Calculated properties

HSE06+D3(BJ) run on Hf2TiSnS4Se4 (C2/m) (remark: doubtful: the cell and its end members may not have kept one structure) finished: energy of mixing from HfTiS2Se2 and HfSnS2Se2 in the P-3m1 structure = 25.37 meV/atom